Simulation summary

Within DFT-r2SCAN, CaCu4N2 (No. 136) is found to have a net transport spin polarization along the majority-spin direction of 0.00 %, a minimum plasma energy ħω_p over all directions of 2.16 eV, an ω_p (maximum over directions) of 3.92 eV, a resistivity scaling figure of merit ρ_0 × λ of 19.5 10⁻¹⁶ Ω m², a ρλ along the best axis of 10.2 10⁻¹⁶ Ω m² and a worst-axis ρλ product of 35.7 10⁻¹⁶ Ω m². Within r2SCAN+rVV10, TaZn2 (No. 227) is found to have a net transport spin polarization along the majority-spin direction of 0.00 %, a root-mean-square band velocity at E_F of 5.13 10⁵ m/s, a minimum plasma energy ħω_p over all directions of 4.17 eV, a resistivity scaling figure of merit ρ_0 × λ of 14.9 10⁻¹⁶ Ω m², a ρλ along the best axis of 14.9 10⁻¹⁶ Ω m² and a worst-axis ρλ product of 14.9 10⁻¹⁶ Ω m². ThOs2 (No. 194) was studied in DFT-r2SCAN, where its net transport spin polarization along the majority-spin direction equals 0.00 %, its minimum plasma energy ħω_p over all directions equals 3.21 eV, its ω_p (maximum over directions) equals 4.08 eV, its resistivity scaling figure of merit ρ_0 × λ equals 13.8 10⁻¹⁶ Ω m², its ρλ along the best axis equals 10.4 10⁻¹⁶ Ω m² and its worst-axis ρλ product equals 16.5 10⁻¹⁶ Ω m². Within DFT-r2SCAN, Cu3GaTe4 (No. 31) is found to have a net transport spin polarization along the majority-spin direction of 0.00 %, a minimum plasma energy ħω_p over all directions of 2.78 eV, an ω_p (maximum over directions) of 3.24 eV, a resistivity scaling figure of merit ρ_0 × λ of 22.7 10⁻¹⁶ Ω m², a ρλ along the best axis of 19.9 10⁻¹⁶ Ω m² and a worst-axis ρλ product of 28.5 10⁻¹⁶ Ω m². Within DFT-r2SCAN, KBa3Zr2Nb2O12 (No. 115) is found to have a net transport spin polarization along the majority-spin direction of 0.00 %, a minimum plasma energy ħω_p over all directions of 2.51 eV, an ω_p (maximum over directions) of 2.55 eV, a resistivity scaling figure of merit ρ_0 × λ of 32.6 10⁻¹⁶ Ω m², a ρλ along the best axis of 32.6 10⁻¹⁶ Ω m² and a worst-axis ρλ product of 32.6 10⁻¹⁶ Ω m². Within DFT-r2SCAN, TiCu2 (P6/mmm) is found to have a net transport spin polarization along the majority-spin direction of 0.00 %, a minimum plasma energy ħω_p over all directions of 4.59 eV, an ω_p (maximum over directions) of 6.22 eV, a resistivity scaling figure of merit ρ_0 × λ of 8.7 10⁻¹⁶ Ω m², a ρλ along the best axis of 6.3 10⁻¹⁶ Ω m² and a worst-axis ρλ product of 10.9 10⁻¹⁶ Ω m². TlTe3 (Im-3m) was studied in r2SCAN+rVV10, where its net transport spin polarization along the majority-spin direction equals 0.00 %, its root-mean-square band velocity at E_F equals 10.39 10⁵ m/s, its minimum plasma energy ħω_p over all directions equals 7.23 eV, its resistivity scaling figure of merit ρ_0 × λ equals 10.5 10⁻¹⁶ Ω m², its ρλ along the best axis equals 10.5 10⁻¹⁶ Ω m² and its worst-axis ρλ product equals 10.5 10⁻¹⁶ Ω m². rock-salt SnP (Fm-3m) was studied in DFT-r2SCAN, where its net transport spin polarization along the majority-spin direction equals 0.00 %, its minimum plasma energy ħω_p over all directions equals 8.87 eV, its ω_p (maximum over directions) equals 8.87 eV, its resistivity scaling figure of merit ρ_0 × λ equals 9.2 10⁻¹⁶ Ω m², its ρλ along the best axis equals 9.2 10⁻¹⁶ Ω m² and its worst-axis ρλ product equals 9.2 10⁻¹⁶ Ω m². rock-salt indium monophosphide (No. 225) was studied in DFT-r2SCAN, where its net transport spin polarization along the majority-spin direction equals 0.00 %, its minimum plasma energy ħω_p over all directions equals 6.28 eV, its ω_p (maximum over directions) equals 6.28 eV, its resistivity scaling figure of merit ρ_0 × λ equals 10.4 10⁻¹⁶ Ω m², its ρλ along the best axis equals 10.4 10⁻¹⁶ Ω m² and its worst-axis ρλ product equals 10.4 10⁻¹⁶ Ω m². SrInSn4 (No. 71) was studied in DFT-r2SCAN, where its net transport spin polarization along the majority-spin direction equals 0.00 %, its minimum plasma energy ħω_p over all directions equals 3.28 eV, its ω_p (maximum over directions) equals 5.68 eV, its resistivity scaling figure of merit ρ_0 × λ equals 19.6 10⁻¹⁶ Ω m², its ρλ along the best axis equals 14.2 10⁻¹⁶ Ω m² and its worst-axis ρλ product equals 38.0 10⁻¹⁶ Ω m². ε1-tricopper germanide (No. 59) was studied in DFT-r2SCAN, where its net transport spin polarization along the majority-spin direction equals 0.00 %, its minimum plasma energy ħω_p over all directions equals 6.33 eV, its ω_p (maximum over directions) equals 7.69 eV, its resistivity scaling figure of merit ρ_0 × λ equals 9.7 10⁻¹⁶ Ω m², its ρλ along the best axis equals 8.6 10⁻¹⁶ Ω m² and its worst-axis ρλ product equals 11.3 10⁻¹⁶ Ω m². Within DFT-r2SCAN, Ba2Nb3O9 (P-3m1) is found to have a net transport spin polarization along the majority-spin direction of 0.00 %, a minimum plasma energy ħω_p over all directions of 3.28 eV, an ω_p (maximum over directions) of 3.33 eV, a resistivity scaling figure of merit ρ_0 × λ of 25.7 10⁻¹⁶ Ω m², a ρλ along the best axis of 25.5 10⁻¹⁶ Ω m² and a worst-axis ρλ product of 26.3 10⁻¹⁶ Ω m². In4Sn2Bi (No. 139) was studied in DFT-r2SCAN, where its net transport spin polarization along the majority-spin direction equals 0.00 %, its minimum plasma energy ħω_p over all directions equals 6.29 eV, its ω_p (maximum over directions) equals 7.97 eV, its resistivity scaling figure of merit ρ_0 × λ equals 10.6 10⁻¹⁶ Ω m², its ρλ along the best axis equals 9.3 10⁻¹⁶ Ω m² and its worst-axis ρλ product equals 15.0 10⁻¹⁶ Ω m². Y3Se4 (No. 65) was studied in r2SCAN+rVV10, where its net transport spin polarization along the majority-spin direction equals 0.00 %, its root-mean-square band velocity at E_F equals 7.54 10⁵ m/s, its minimum plasma energy ħω_p over all directions equals 3.16 eV, its resistivity scaling figure of merit ρ_0 × λ equals 28.4 10⁻¹⁶ Ω m², its ρλ along the best axis equals 25.6 10⁻¹⁶ Ω m² and its worst-axis ρλ product equals 34.3 10⁻¹⁶ Ω m². NaY2SeS2 (No. 194) was studied in DFT-r2SCAN, where its net transport spin polarization along the majority-spin direction equals 0.00 %, its minimum plasma energy ħω_p over all directions equals 1.00 eV, its ω_p (maximum over directions) equals 3.36 eV, its resistivity scaling figure of merit ρ_0 × λ equals 28.9 10⁻¹⁶ Ω m², its ρλ along the best axis equals 20.2 10⁻¹⁶ Ω m² and its worst-axis ρλ product equals 205.9 10⁻¹⁶ Ω m². Within DFT-r2SCAN, Hf3Ti (No. 194) is found to have a net transport spin polarization along the majority-spin direction of 0.00 %, a minimum plasma energy ħω_p over all directions of 3.68 eV, an ω_p (maximum over directions) of 3.77 eV, a resistivity scaling figure of merit ρ_0 × λ of 14.7 10⁻¹⁶ Ω m², a ρλ along the best axis of 13.8 10⁻¹⁶ Ω m² and a worst-axis ρλ product of 15.2 10⁻¹⁶ Ω m². ScTiN2 (No. 166) was studied in DFT-r2SCAN, where its net transport spin polarization along the majority-spin direction equals 0.00 %, its minimum plasma energy ħω_p over all directions equals 5.59 eV, its ω_p (maximum over directions) equals 5.74 eV, its resistivity scaling figure of merit ρ_0 × λ equals 9.9 10⁻¹⁶ Ω m², its ρλ along the best axis equals 9.9 10⁻¹⁶ Ω m² and its worst-axis ρλ product equals 9.9 10⁻¹⁶ Ω m². Within DFT-r2SCAN, Ta3C2S2 (No. 166) is found to have a net transport spin polarization along the majority-spin direction of 0.00 %, a minimum plasma energy ħω_p over all directions of 2.26 eV, an ω_p (maximum over directions) of 3.33 eV, a resistivity scaling figure of merit ρ_0 × λ of 18.8 10⁻¹⁶ Ω m², a ρλ along the best axis of 14.9 10⁻¹⁶ Ω m² and a worst-axis ρλ product of 40.0 10⁻¹⁶ Ω m². Within r2SCAN+rVV10, PtHgSb (No. 216) is found to have a net transport spin polarization along the majority-spin direction of 0.00 %, a root-mean-square band velocity at E_F of 10.04 10⁵ m/s, a minimum plasma energy ħω_p over all directions of 6.23 eV, a resistivity scaling figure of merit ρ_0 × λ of 13.0 10⁻¹⁶ Ω m², a ρλ along the best axis of 13.0 10⁻¹⁶ Ω m² and a worst-axis ρλ product of 13.0 10⁻¹⁶ Ω m². Within DFT-r2SCAN, Zn3GaAl4 (No. 166) is found to have a net transport spin polarization along the majority-spin direction of 0.00 %, a minimum plasma energy ħω_p over all directions of 9.97 eV, an ω_p (maximum over directions) of 10.50 eV, a resistivity scaling figure of merit ρ_0 × λ of 6.8 10⁻¹⁶ Ω m², a ρλ along the best axis of 6.8 10⁻¹⁶ Ω m² and a worst-axis ρλ product of 6.8 10⁻¹⁶ Ω m². Po3Te2 (No. 166) was studied in DFT-r2SCAN, where its net transport spin polarization along the majority-spin direction equals 0.00 %, its minimum plasma energy ħω_p over all directions equals 8.33 eV, its ω_p (maximum over directions) equals 9.88 eV, its resistivity scaling figure of merit ρ_0 × λ equals 8.4 10⁻¹⁶ Ω m², its ρλ along the best axis equals 7.7 10⁻¹⁶ Ω m² and its worst-axis ρλ product equals 10.2 10⁻¹⁶ Ω m². AgZn2Al (No. 25) was studied in DFT-r2SCAN, where its net transport spin polarization along the majority-spin direction equals 0.00 %, its minimum plasma energy ħω_p over all directions equals 6.40 eV, its ω_p (maximum over directions) equals 7.65 eV, its resistivity scaling figure of merit ρ_0 × λ equals 11.9 10⁻¹⁶ Ω m², its ρλ along the best axis equals 10.1 10⁻¹⁶ Ω m² and its worst-axis ρλ product equals 14.2 10⁻¹⁶ Ω m². Within r2SCAN+rVV10, AgAuHg (I4mm) is found to have a net transport spin polarization along the majority-spin direction of 0.00 %, a root-mean-square band velocity at E_F of 13.53 10⁵ m/s, a minimum plasma energy ħω_p over all directions of 8.67 eV, a resistivity scaling figure of merit ρ_0 × λ of 8.9 10⁻¹⁶ Ω m², a ρλ along the best axis of 8.8 10⁻¹⁶ Ω m² and a worst-axis ρλ product of 9.0 10⁻¹⁶ Ω m². Within r2SCAN+rVV10, Sc5Os2In4 (Pbam) is found to have a net transport spin polarization along the majority-spin direction of 0.00 %, a root-mean-square band velocity at E_F of 3.94 10⁵ m/s, a minimum plasma energy ħω_p over all directions of 2.13 eV, a resistivity scaling figure of merit ρ_0 × λ of 20.0 10⁻¹⁶ Ω m², a ρλ along the best axis of 12.4 10⁻¹⁶ Ω m² and a worst-axis ρλ product of 37.9 10⁻¹⁶ Ω m².